Simulation summary

Task: estimate the transition-state theory on HSE06-D3(BJ)//r2SCAN+rVV10 result for the reaction Hf(NMe2)4 → Hf(NMe2)3* + NMe2* (Hf(NMe2)4 = tetrakis(dimethylamido)hafnium) at a full inhibitor layer of aniline (bound by aniline + OH* → C6H6N* + H2O; 4.9 per nm²), less one molecule per cell, on wurtzite-phase ZnO(0001) hydroxylated to a coverage of 5.6 bridge-bonded OH per nm² (1.44 nm² cell, gas at 10 Pa) (remark: not checked against measurements; from a constrained structure, not a true saddle; the final products' energy is unknown; the polar slab has an unscreened field; with estimated vibrations).
Answer: log10 of the net rate per site in s⁻¹, ignoring competing reactions (150 °C) -49.0, log10 of the net rate per site in s⁻¹, ignoring competing reactions (250 °C) -41.0 and log10 of the net rate per site in s⁻¹, ignoring competing reactions (350 °C) -35.7

Task: estimate the transition-state theory on rev-vdW-DF2//r2SCAN+rVV10 result for the reaction HfCl4 → HfCl3* + Cl* at a full inhibitor layer of pyridine (bound by pyridine → C5H4N* + ½ H2; 4.2 per nm²) on clean Pt(111) (1.67 nm² cell, gas at 10 Pa) (remark: not checked against measurements; the inhibitors move aside, over an unknown barrier; the product can fall back, so it assumes a further step that takes 1 s; with estimated vibrations).
Answer: log10 of the net rate per site in s⁻¹, ignoring competing reactions (150 °C) -29.5, log10 of the net rate per site in s⁻¹, ignoring competing reactions (250 °C) -26.2 and log10 of the net rate per site in s⁻¹, ignoring competing reactions (350 °C) -24.0

Q: What does transition-state theory on rev-vdW-DF2//r2SCAN+rVV10 give for the reaction [C2H5O]* + Ru(tmm)(CO)3 → [C2H5O]Ru(tmm)(CO)2* + CO (Ru(tmm)(CO)3 = tricarbonyl(trimethylenemethane)ruthenium) at a full inhibitor layer of ethanol (bound by EtOH + OH* → C2H5O* + H2O; 3.4 per nm²) on amorphous MoO3 with 4.1 OH per nm² (a model of molybdenum's native oxide) (1.46 nm² cell, gas at 10 Pa) (remark: not checked against measurements; a higher saddle may lie on the way; a structure isn't fully relaxed; no saddle was found; one patch of a glass that a learned potential made; the products lie above the transition state; with estimated vibrations)?
A: The log10 of the net rate per site in s⁻¹, ignoring competing reactions (150 °C) is -14.3, the log10 of the net rate per site in s⁻¹, ignoring competing reactions (250 °C) is -11.3 and the log10 of the net rate per site in s⁻¹, ignoring competing reactions (350 °C) is -9.2.

Task: estimate the transition-state theory on optB88-vdW//r2SCAN+rVV10 result for the reaction [C6H15O3Si]* + HfCp2Me2 → Me* + [C6H15O3Si]Hf(C5H5)2Me* (HfCp2Me2 = bis(cyclopentadienyl)dimethylhafnium) at a full inhibitor layer of trimethoxy(propyl)silane (bound by Si(nPr)(OMe)3 → SiC6H15O3* + ½ H2; 1.9 per nm²) on clean Ru(0001) (1.57 nm² cell, gas at 10 Pa) (remark: not checked against measurements; an unconfirmed saddle; the product can fall back, so it assumes a further step that takes 1 s; with estimated vibrations).
Answer: log10 of the net rate per site in s⁻¹, ignoring competing reactions (150 °C) -9.7, log10 of the net rate per site in s⁻¹, ignoring competing reactions (250 °C) -10.6 and log10 of the net rate per site in s⁻¹, ignoring competing reactions (350 °C) -11.2